{"formula": "a 3-atom Au cluster on β-Si3N4(10-10) with 4.5 NH2 and 4.5 NH per nm²", "case": "unreacted with the surface", "xc": "rev-vdW-DF2", "remark": "the same calculation in r2SCAN+rVV10 missed its lab check; may include a change of the surface itself", "E_upright/heaped − E_flat [eV]": 0.70}